First-principles data

free-standing (100) slab of polar orthorhombic (Pca21) HfO2 with 6 cation layers, polarization along c, NH substituted for O on both surfaces, 2 per surface per 25 Å² cell by PBEsol on r²SCAN+rVV10 geometries (remark: not checked against measurements; sensitive to the arrangement of H) → size of the vacuum-level shift from one face to the other 0.00 eV